Calculated properties

Task: estimate the PBEsol result for F diffusion along the fcc Ir Σ3[1-10](112) STGB (remark: the same calculation in r2SCAN missed its lab check).
Answer: energy change on segregation from the lowest-energy site in bulk Ir (negative if energetically favourable) -1.34 eV